DFT results

La₁₂Co₆Al in No. 204 by r²SCAN -> saturation magnetic polarisation Js 0.016 T, electron spin polarisation at εF -8 %
Na₂Li₂IrO₄ in No. 12 by HSE06 -> calculated band gap 1.5 eV